Calculated properties

[one-shot HSE06 on r²SCAN+rVV10 orbitals and geometries] unsupported (001) nanosheet comprising 6 cationic layers of orthorhombic Pca21-Hf0.5Zr0.5O2, polar c axis, alternate Hf and Zr layers, 1 × 2 in-plane cell, OH⁻/H⁺ passivation (2 of each, OH⁻ on the positive face, H⁺ on the negative face), 2 Sm-for-Hf substitution and 1 O vacancy per 53 Å² cell, dopants in the outermost cation plane at the negative face (remark: not checked against measurements; includes a lasting rearrangement of the host): solution energy (taking up bixbyite Sm2O3 and giving off monoclinic HfO2) = -0.489 eV per Sm
[LAK ΔSCF on r²SCAN geometries] monoclinic HfO2(001) between Ti3AlC(001) electrodes, Hf atom (bonded to 5 O at 1.95 to 2.43 Å; 4.1 Å from the defect's centre; 2.7 Å into the monoclinic HfO2(001) from the electrode's outer plane) at a Ti vacancy (in the electrode's outer plane) in a stack (remark: atoms' shifts narrowly missed their lab check; one small model of the interface; atoms move off their sites; the stack's own moments are left out; without the defect, a final state screened by an electron from the metal, up to 1 eV under the poorly screened one; a final state screened by an electron from the metal, up to 1 eV under the poorly screened one; the frozen core made Hf's shifts 21% too large in test molecules): core-level Hf 4f binding-energy shift (relative to the same atom without the defect) = 0.00 eV
[ωB97M-V//ωB97X-D3(BJ)] gas-phase dissociative electron attachment e⁻ + CoCp(vtms) → Co(vtms)⁻ + Cp, vtms: vinyltrimethylsilane (remark: not checked against measurements; a ground state's spin is unsure; spin-contaminated): thermochemical threshold energy at 0 K = 3.52 eV
[PBEsol + dilute-defect thermodynamics] Al2La in Fd-3m, added La atom, having taken the site of one Al, which it pushed off (remark: not checked against measurements): effective formation energy at low temperature (stoichiometric crystal) = 4.55 eV
[RPBE on r²SCAN geometries] TaN in P-6m2, Pd on N's site (remark: not checked against measurements): solution energy (against bulk Pd and N2) = 9.14 eV
[DFT (PBEsol)] individual Bi atom on an uncovered RuO2(110) substrate, before reaction with the surface (remark: the same calculation in r2SCAN+rVV10 missed its lab check; the slab's magnetism may be an artefact): binding energy against the free atom (positive if bound) = 2.73 eV
[r²SCAN ΔSCF] 4H-CSi in No. 186, nitrogen–nitrogen defect pair (N_i–N_i), 4H polytype, charge -2, on the C site with 4 Si at 1.88 to 1.90 Å, atom: N with 1 C at 1.44 Å and 3 Si at 1.81 to 1.85 Å, part of the defect (remark: such values missed their lab check): core-level N 1s binding-energy shift (relative to N on C's site at charge +1) = -4.29 eV, initial-state part of the N 1s shift (relative to N on C's site at charge +1) = -4.55 eV, final-state (screening) part of the N 1s shift (relative to N on C's site at charge +1) = 0.26 eV
[optB88-vdW//rev-vdW-DF2] elementary step Si3H8(ads) → SiH3SiHSiH3(ads) + H(ads) on CO-precovered (5.7 nm⁻²) δ-Ni2Si(100) with Ni termination, indexed in the b < a < c setting, simulation cell of 1.05 nm² in the surface plane (remark: the same calculation in rev-vdW-DF2 missed its lab check on clean surfaces' barriers): energy of the transition state relative to the gas-phase reactant = -1.04 eV, energy of the transition state less that on the clean surface, both relative to the gas = 1.69 eV
[optB88-vdW//rev-vdW-DF2] SiH3Cl* → SiH2Cl* + H* on CsCl-type RuSi(110), Ru/Si termination, 2.1 C(CH2)3 per nm² precoverage, 0.97 nm² cell, tmm: trimethylenemethane (remark: the same calculation in rev-vdW-DF2 missed its lab check on clean surfaces' barriers; the clean surface's value is doubtful): energy of the transition state less that on the clean surface, both relative to the gas = -0.16 eV
[LAK with a full core hole on r²SCAN geometries] amorphous In-Ga-Zn-O (In:Ga:Zn = 1:4:1), random O atom, defect-free (remark: such values missed their lab check; a learned potential made the glass): onset of the O K-edge absorption (where the cross-section reaches 0.25 Mb, with 1 eV broadening, calibrated to ZnO's measured peak, mean over the 3 sites where it's bonded to 3 Ga and 1 Zn) = 532.73 eV, onset of the O K-edge absorption (where the cross-section reaches 0.25 Mb, with 1 eV broadening, calibrated to ZnO's measured peak, mean over the 15 sites where it's bonded to 1 In and 2 Ga) = 532.29 eV, onset of the O K-edge absorption (where the cross-section reaches 0.25 Mb, with 1 eV broadening, calibrated to ZnO's measured peak, mean over the 3 sites where it's bonded to 1 In, 2 Ga and 1 Zn) = 532.72 eV, onset of the O K-edge absorption (where the cross-section reaches 0.25 Mb, with 1 eV broadening, calibrated to ZnO's measured peak, mean over the 4 sites where it's bonded to 1 In, 1 Ga and 1 Zn) = 531.89 eV, centroid of the O K-edge absorption (over 528 to 548 eV, with 1 eV broadening, calibrated to ZnO's measured peak, mean over 64 sites) = 538.69 eV, centroid of the O K-edge absorption (over 528 to 548 eV, with 1 eV broadening, calibrated to ZnO's measured peak, lowest of 64 sites) = 538.10 eV
[r²SCAN-D4//ωB97X-D3(BJ)] reaction Mn(NH2)(CO)3(g) + e⁻ → Mn(NH2)(CO)2(g) + CO⁺(g) + 2e⁻ (remark: not checked against measurements; a ground state's spin is unsure): thermochemical threshold energy at 0 K = 15.72 eV
[LAK on r²SCAN geometries] amorphous In-Ga-Zn-O (In:Ga:Zn = 2:1:3), O atom (bonded to 1 In and 3 Zn; 3.90 Å from the defect) at an O vacancy holding one H (charge +1; as H on metal; the missing O was bonded to 1 In and 2 Zn; nearest metals Zn at 1.8 Å, In at 2.0 Å, Zn at 2.6 Å, Zn at 3.4 Å and Zn at 3.4 Å) (remark: such values missed their lab check; a learned potential made the glass): quadrupole coupling C_Q of ¹⁷O = -2.77 MHz
[rev-vdW-DF2] dimerized Si(100) slab (2×1 reconstruction, one terminal H per dimer atom), band of the twist of CH2 bonded to C and N (3 modes per cell) at the reacting site after the step Si-H* + Hf(NEtMe)4 → Si-Hf(NEtMe)3* + HNEtMe, lateral cell size 1.2 nm² (remark: not checked against measurements; the product may have lower forms): infrared intensity (per cell, field normal to the surface) = 2.5 km/mol
[PBEsol on HSE06 geometries] zinc-blende InP in No. 216, sulfur–vacancy defect pair (S_P–V_In), charge 0, spin 1, about Cs symmetry, nucleus: S with 3 In at 2.54 to 2.55 Å, part of the defect, 4.33 Å from the atom with the most spin (remark: the ground state is unsure; the isotropic part lacks core polarization): isotropic ³³S hyperfine coupling a = 0.36 MHz, axial ³³S hyperfine coupling b (A∥ = a + 2b) = 0.45 MHz
[HSE06 hybrid DFT] alpha-quartz GeO2, hafnium–silicon defect pair (Hf_Ge–Si_Ge), charge +1, spin 1/2, about C1 symmetry, nucleus: Hf with 4 O at 1.90 to 2.10 Å, part of the defect, 2.1 Å from the atom with the most spin (remark: HSE06, which gave the structure, may spread the hole too far; the isotropic part lacks core polarization): isotropic ¹⁷⁷Hf hyperfine coupling a = -24.3 MHz, axial ¹⁷⁷Hf hyperfine coupling b (A∥ = a + 2b) = 1.38 MHz
[PBEsol + transition-state theory with r²SCAN vibrations] LuSi in No. 63, lutetium self-interstitial (Lu_i) (remark: the same calculation in r2SCAN missed its lab check on diffusion in compounds; its lowest form is Lu on Si's site plus Si interstitial): log10 of the defect's own diffusion coefficient in cm²/s at 300 °C (along b) = -16.4